DFT results

[r²SCAN+rVV10//rev-vdW-DF2] cyclic C(CH₃)CH₂CH₂CH₂CH₂ adsorbed on the Ir(100) surface (remark: the same calculation in rev-vdW-DF2 missed its lab check): formation energy (against CH4(g) and H2(g)) = 3.88 eV
[r²SCAN+rVV10//rev-vdW-DF2] C₂H₅ adsorbed on the Mo(110) surface precovered with 3.6 × 10^14 PF₃/cm², 1.12 nm² surface supercell (remark: the same calculation in rev-vdW-DF2 missed its lab check on clean surfaces): formation energy (against CH4(g) and H2(g)) = 0.24 eV, change in adsorption energy from the clean surface (positive if weaker) = -0.13 eV